DFT results

Calculations on PdSi in Fm-3m with DFT (PBE) yield a formation energy of -0.09 eV per atom. As measured, PdSi (Pnma) has a formation enthalpy of -54 kJ/mol, or -0.28 eV/atom. Calculations on In2SSe2 in P3m1 with PBE+D4 yield a formation energy of -0.55 eV per atom.